Calculated properties

## CaRuGa2 (Pnma), 99Ru Mössbauer spectrum
r²SCAN results
isomer shift against Ru metal (Ru): -0.35 mm/s
quadrupole coupling (Ru): 0.50 mm/s
field gradient Vzz (Ru): 6.51 ×10²¹ V/m²
field gradient's asymmetry (Ru): 0.82

## CH6N6O5 (P-1)
r2SCAN+rVV10 results
computed least direct gap: 3.52 eV

## AgAlLa2 (P4/mmm)
r²SCAN results
mean Bader basin volume (La): 25.4 Å³
mean Bader basin volume (Ag): 29.6 Å³
mean Bader basin volume (Al): 30.1 Å³

## BiC2La2 (C2/c)
r²SCAN results
interband ε2 (0.5 eV): 3.6
interband ε2 (0.75 eV): 9.8
interband ε2 (1 eV): 11
interband ε2 (1.25 eV): 7.2
interband ε2 (1.5 eV): 12
interband ε2 (2 eV): 9.9

## RbNpI4 (P-1)
r2SCAN+rVV10 shifted to the HSE06 gap results
refractive index at long wavelengths: 1.91
electronic permittivity: 3.66
refractive index at 589 nm: 1.99
birefringence at long wavelengths: 0.100
birefringence at 589 nm: 0.154
Abbe number: 12

## BaBi2Sn4 (C2/m)
r2SCAN+rVV10 results
quadrupole coupling size (Bi): 532 MHz
highest NQR line (Bi): 81.5 MHz

## Cl6FrU (R-3m)
r2SCAN+U results
electrons per atom (filled shells, U 6d): 2.5
electrons per atom (filled shells, U 5f): 2.6
band centre from the valence band top (filled shells, U 5f): -0.74 eV
electrons per atom (filled shells, Cl 3p): 5.3
band centre from the valence band top (filled shells, Cl 3p): -1.34 eV

## manganese antimonate (P-31m)
r2SCAN + SOC results
magnetic anisotropy constant: -0.15 MJ/m³
magnetic anisotropy energy: -0.11 meV per magnetic atom

## MoRuTi3 (Cmcm)
r²SCAN results
site moments (Mo): -0.06 μB
site moments (Ru): -0.06 μB

## caesium calcium bromide (I4/mcm)
r2SCAN+rVV10 results
volume: 36.0 Å³/atom

## Mg2Ir2Al3 (C2/m)
r²SCAN results
computed band gap: 0.00 eV

## N3Sr2Ta (Cmc21)
r2SCAN shifted to the HSE06 gap results
refractive index at long wavelengths: 2.22
electronic permittivity: 4.92
refractive index at 589 nm: 2.31
birefringence at long wavelengths: 0.075
birefringence at 589 nm: 0.086
Abbe number: 17

## FNpO4P (P21/c)
r²SCAN results
volume: 13.6 Å³/atom

## K(NH3)2Br (C2/c)
r2SCAN+rVV10 shifted to the HSE06 gap results
refractive index at 589 nm (nearly perpendicular to the bc plane): 1.59
refractive index at 589 nm (along b): 1.60
refractive index at 589 nm (at 8° from c): 1.63

## CeP2S7Tl2 (P21/c)
r2SCAN+rVV10 results
sizes of spin moments (with spin-orbit coupling, Ce): 0.97 μB
net spin moment (with spin-orbit coupling): 0.99 μB per formula unit

## Sc2Ni4AlGe3 (P-4m2)
r²SCAN results
plasma frequency: 4.35 eV
rms Fermi velocity: 4.61 ×10⁵ m/s
resistivity times mean free path: 12.6 ×10⁻¹⁶ Ω m²
lowest plasma frequency: 3.91 eV
highest plasma frequency: 4.56 eV
resistivity times mean free path along best axis: 11.2 ×10⁻¹⁶ Ω m²

## La2Sb3Y (C2/m)
r2SCAN+rVV10 results
electrons per atom (filled shells, La 5d): 2.0
electrons per atom (filled shells, La 4f): 0.2
band centre from the Fermi level (filled shells, La 4f): -1.26 eV
electrons per atom (filled shells, Y 4d): 1.9
electrons per atom (filled shells, Sb 5s): 1.5
band centre from the Fermi level (filled shells, Sb 5s): -8.64 eV

## Ag2In3La3Rh (P-62m)
r²SCAN results
interband ε2 (3 eV): 11
interband ε2 (5 eV): 6.5

## CoFe5 (P4/mmm)
r²SCAN results
magnetisation: 2.54 T
spin polarisation at Fermi level: -53 %

## NaCoF6 (R-3m)
r2SCAN+U results
mean spins with what they induce (Co): 2 μB

## GaLaPd2Si (P4/nmm)
r²SCAN results
interband ε2 (0.5 eV): 92
interband ε2 (0.75 eV): 44
interband ε2 (1 eV): 24
interband ε2 (1.25 eV): 18
interband ε2 (1.5 eV): 15
interband ε2 (2 eV): 12

## PPtSr (P-6m2)
r²SCAN results
elastic constant (C11): 186 GPa
elastic constant (C12): 105 GPa
elastic constant (C13): 47.3 GPa
elastic constant (C33): 118 GPa
elastic constant (C44): 36.2 GPa

## C7H3CdNO4 (P21/c)
r2SCAN+rVV10 results
elastic constant (C11): 44.1 GPa
elastic constant (C12): 20.9 GPa
elastic constant (C13): 11.0 GPa
elastic constant (C22): 95.9 GPa
elastic constant (C23): 26.0 GPa
elastic constant (C33): 34.8 GPa

## NaAg2AlF8 (C2/m)
HSE06 results
computed least direct gap: 2.97 eV

## Br7Cs3Mn (P4/mbm)
r2SCAN+U+rVV10 results
nearest neighbours (Mn–Br): 2.47 Å
nearest neighbours (Cs–Br): 3.57 Å

## Cs2F5ORbV (I4mm)
r2SCAN+U results
site moments (V): 0.75 μB
site moments (O): -0.11 μB

## strontium disulfide (I4/mcm)
r²SCAN results
bulk modulus: 53 GPa

## HOPu (P4/nmm)
r²SCAN results
sizes of spin moments (with spin-orbit coupling, Pu): 4.09 μB

## magnesium tetrahydroborate (F222)
r²SCAN results
electrons per atom (filled shells, B 2p): 2.9
band centre from the valence band top (filled shells, B 2p): -1.00 eV
electrons per atom (filled shells, H 1s): 1.0
band centre from the valence band top (filled shells, H 1s): -2.16 eV

## BiPdY4 (P21/m)
r²SCAN results
magnetisation: 0.031 T
spin polarisation at Fermi level: -1 %

## Ba2ZnSn3 (Pmm2)
r²SCAN results
permittivity at 633 nm (ε1): 5.2
permittivity at 633 nm (ε2): 19

## KCr(CO3)(PO4) (P21)
r2SCAN+U shifted to the HSE06 gap results
refractive index at long wavelengths: 1.85
electronic permittivity: 3.42
refractive index at 589 nm: 2.01
birefringence at long wavelengths: 0.250
birefringence at 589 nm: 0.327
onset of direct absorption at 1 per μm: 2.39 eV